DFT results

Calculations on the (1 1 0) facet of intermetallic TiNb$_{2}$ in I4/mmm (11.5 Å film) with PBEsol yield a work function of 4.62 eV. Calculations on O-site H (HO) (5-fold site) in calcium iridium oxide Ca$_{5}$Ir$_{3}$O$_{12}$ in P$\bar{6}$2m (1 in 24) with r2SCAN yield a lattice constant a of 9.301 Å, a lattice constant c of 3.207 Å, a mean distance from the doped site to its nearest neighbour of 1.685 Å and a change in volume per atom of -0.183 %. Calculations on the (3 1 1) facet of barium boride BaB$_{6}$ in Pm$\bar{3}$m (6.4 Å film) with PBEsol yield a surface energy of 2.44 J/m2. With TM, we obtain for Cu-site Sn (SnCu) in 3R β-CuCNS in R3m (1 in 8) a net spin moment of the cell of 1 μB. With r2SCAN, we obtain for Se substituting for Bi (8-fold site) in RuBi2O6 in C2/m (1 in 8) a substitution energy of 2.16 eV. Calculations on a (110) surface slab of intermetallic MnPd$_{4}$Cu$_{4}$ (about 11 Å thick (on the ordered crystal's own axes), with Zn for the outermost Cu) with PBEsol yield a density of states within about 0.2 eV of the Fermi level of 0.383 states/eV per atom, a spin polarisation near the Fermi level of 6.59 % and a largest spin moment on one atom of 3.705 μB. With optB88-vdW, we obtain for intermetallic Sc$_{4}$Ir$_{2}$Rh in R$\bar{3}$m a density of states within about 0.2 eV of the Fermi level of 0.550 states/eV per atom. With r2SCAN, we obtain for Rb2P2MnS6 in P21/c a largest spin moment on one atom of 4.506 μB. With HSE06, we obtain for the (11$\bar{2}$0) facet of palladium tungsten phosphide PdWP$_{2}$ in P6$_{3}$/mmc (8.5 Å film) a work function of 4.76 eV. Calculations on intermetallic WPt$_{4}$Cu$_{3}$ in I4/mmm with EAM (force field) yield a lowest optical phonon at the zone centre (negative if imaginary) of 77.44 cm⁻¹. Calculations on the (0 1 0) facet of alpha-Rb$_{2}$Te (8.2 Å film) with r2SCAN yield an ionization potential of 3.45 eV. Experiment gives Rb2Te (phase not stated) an ionisation energy of 3.7 eV (photoemission threshold). With rev-vdW-DF2, we obtain for a (010) film of ScPdAu4 (about 9 Å thick (on the ordered crystal's own axes)) a work function of 5.22 eV. With PBEsol, we obtain for Bi substituting for Sb in Sr2Au2Sb in Immm (25% Bi) a density of states within about 0.4 eV of the Fermi level of 0.467 states/eV per atom. Calculations on W2O3IBr3 in Cm with rev-vdW-DF2 yield an energy of mixing from W2O3I4 and W2O3Br4 in the C2/m structure of -10.10 meV/atom. With DD-RSH-CAM, we obtain for a neutral Na antisite on the Y site (NaY) (site 2 of 2) in sodium yttrium oxide NaYO$_{2}$ in C2/c (32-atom cell) a calculated widest gap near the Fermi level of 4.347 eV, a calculated gap between filled and empty levels of 2.044 eV, a net spin moment of the cell of 2 μB and a largest spin moment on one atom of 0.806 μB. With HSE06, we obtain for the magnesium lanthanum rhodium germanide MgLaRhGe$_{2}$ in I$\bar{4}$m2 a calculated band gap of 0.00 eV. Calculations on Cs$_{4}$CuAgNb$_{2}$S$_{8}$ in F222 with BEEF-vdW (remark: doubtful: it includes the strain energy of another functional's geometry) yield an energy of mixing from Cs2AgNbS4 and Cs2CuNbS4 in the Fddd structure of 6.328 meV/atom. With HISS, we obtain for Al substituting for Si (site 4 of 5) in GeSi5C6 in Cm (6.67% Al) a density of states within about 0.4 eV of the Fermi level of 0.046 states/eV per atom. Calculations on the platinum sulfide PtS$_{2}$ in R$\bar{3}$m with TASK yield a hole mass (harmonic mean over directions) of 1.133 m_e. With PBEsol, we obtain for the scandium magnesium cadmium sulfide Sc$_{4}$MgCdS$_{8}$ in F$\bar{4}$3m (remark: doubtful) a mean electronic relative permittivity of 7.092 and a long-wavelength refractive index (mean over directions) of 2.663. Calculations on the (010) surface of MgTi4N5 in Immm (6.3 Å film) with EV93 yield a density of states within about 0.2 eV of the Fermi level of 0.302 states/eV per atom. Calculations on the lanthanum silver antimonide LaAgSb in P6$_{3}$/mmc with GAM (remark: doubtful: it relaxed to a cell whose proportions differ from the given one's by over 8%) yield a calculated gap between filled and empty levels of 0.000 eV. Calculations on V4MoIr5 in P4/mmm with HSE06 (remark: doubtful: it includes the strain energy of another functional's geometry) yield a formation energy of -0.53 eV/atom. Calculations on GeSi7 in P2/c with HSE06 yield a calculated widest gap near the Fermi level of 1.141 eV and a calculated gap between filled and empty levels of 1.141 eV. With HSEsol, we obtain for the (11$\bar{2}$0) facet of intermetallic Co$_{3}$PtNi$_{2}$ in P3m1 (3.8 Å film) (remark: doubtful: it includes the strain energy of another functional's geometry) a surface energy of 1.96 J/m2. Calculations on Al-site Pb (PbAl) (12-fold site) in intermetallic CaRhAl$_{5}$ in P4/mmm (1 in 20) with PBEsol yield a density of states within about 0.4 eV of the Fermi level of 0.327 states/eV per atom. With N12-SX, we obtain for Te substituting for Se (site 1 of 3) in Ge2SSe3 in Cm (1 in 18) a calculated widest gap near the Fermi level of 1.956 eV and a calculated gap between filled and empty levels of 1.956 eV. Calculations on intermetallic La$_{12}$Pd$_{25}$PtZn$_{8}$ in Pm$\bar{3}$m with HISS yield a density of states within about 0.4 eV of the Fermi level of 0.314 states/eV per atom. With PBEsol, we obtain for Ti2AlSn in P4/mmm a density of states within about 0.4 eV of the Fermi level of 0.770 states/eV per atom. With r2SCAN, we obtain for the (10$\bar{1}$0) facet of calcium gold antimonide Ca$_{2}$Au$_{6}$Sb in P$\bar{3}$m1 (5.5 Å film) (remark: doubtful) a density of states within about 0.2 eV of the Fermi level of 0.397 states/eV per atom. With HSE06+D3(BJ), we obtain for W4Te7S in Pm a density of states within about 0.4 eV of the Fermi level of 0.163 states/eV per atom and an energy of mixing from WTe2 and WS2 in the Pmn21 structure of 37.32 meV/atom. Calculations on the (100) surface of Ta2Ge in Pnma (10.2 Å film) with HSE06 yield a density of states within about 0.2 eV of the Fermi level of 0.398 states/eV per atom.